First-principles data

rhombohedral Pb2TaRuO6 (No. 148) / PBEsol+DMFT / maximum long-time d-shell magnetic moment in the paramagnetic phase: 0.872 μ_B / max. d-shell μ_inst: 1.371 μ_B
CdO (Pm-3n), (110) surface, 8.8 Å film / DFT-LDA / computed band-gap energy: 0.77 eV [observed: bulk CdO (Fm-3m): optical gap 2.1 eV (mostly optical gaps, may exceed electronic gap)]
MgLaAu2Zn2 (P-3m1) / MACE-MPA-0 (machine-learned potential) (remark: without LO-TO splitting) / highest phonon wavenumber at q = 0 (without LO–TO splitting): 185 cm-1
monoclinic Pt3Pd7 (No. 12), (100) surface plane, 20.6 Å thick / r2SCAN+SOC (remark: doubtful: it includes the strain energy of another functional's geometry) / γ_surf: 1.98 J/m2
V5Cr3, (110) film, about 8 Å thick, with Fe for the outermost Cr / GGA-PBEsol / workfunction: 4.57 eV
hexagonal Hf6RuIn2 (No. 189) / r2SCAN+SOC / electronic density of states near the Fermi level (within about 0.4 eV): 0.945 states/eV per atom
PtCoO2 (R-3m), Sn substituting for Co, 1 in 7 / HISS (remark: doubtful: the average over energy may be far from the value at the Fermi level itself, and can even change the other way) / electronic density of states near the Fermi level (within about 0.4 eV): 0.123 states/eV per atom
hexagonal Ba3SrTa2O9 (No. 176), N incorporated on the O sublattice (NO) (5-fold site), 1 out of 18 / r2SCAN+D3(BJ)-ATM / total magnetization of the cell: 1 μ_B / highest spin moment of any atom: 0.712 μ_B
trigonal ordered Sn0.4375Ge0.5625 (No. 156), neutral Sn vacancy (VSn) (site 2 of 7), 48-atom host supercell, Ge-rich regime / HSE (remark: doubtful: it includes the strain energy of another functional's geometry) / energy of formation: 3.17 eV
monoclinic BaMg9Al3 (No. 12), Zn incorporated on the Mg sublattice (ZnMg) (10-fold site), 1 out of 36 / GGA-PBEsol / substitution energy: -0.23 eV
β-ThSi2, neutral native Si interstitial (Si_i), 24-atom host supercell, Si-rich regime / r²SCAN / energy of formation: 3.85 eV
orthorhombic Ca6Au5Cu (No. 65) / r²SCAN / electronic density of states near the Fermi level (within about 0.4 eV): 0.621 states/eV per atom
triclinic Co2Ni3Ru3Ge2Si6 (No. 1) / HISS / computed band-gap energy: 0.00 eV
monoclinic K2CdSnS4 (No. 5), (100) surface plane, 17.7 Å thick / HSE / average nearest-neighbour interatomic distance: 2.603 Å / geometric slab thickness excluding atomic radii: 16.75 Å / min. internuclear distance: 2.316 Å
orthorhombic BeZnSe2 (No. 33), Bi incorporated on the Se sublattice (BiSe) (site 1 of 2), 1 out of 16 / MS-PBEl / total magnetization of the cell: 0.998 μ_B / highest spin moment of any atom: 0.272 μ_B
NbRhNi2 (Pmmn), Pd substituting for Rh, 1 in 8 / r2SCAN+rVV10 / substitution energy: 0.40 eV